First-principles data

derived from AFQMC on cohesion (with the RPA's size correction) gives keutschite (AgCu2AsS4) a correlation component E_coh^corr of the cohesive energy of 2.01 eV per atom.